{"formula": "Ti2Ge", "sg": "I4/mmm, No. 139", "xc": "GGA-PBEsol", "ρ [g/cm^3]": 5.93, "decomposition energy ΔEd (compound minus competing phases) [meV atom⁻¹]": 32, "DOS at EF [per eV per atom]": 0.96}
{"formula": "Cs2MgTiTe4", "sg": "C2/c", "case": "(110) surface", "xc": "r²SCAN+rVV10", "surface energy per unit area [J m⁻²]": 0.28}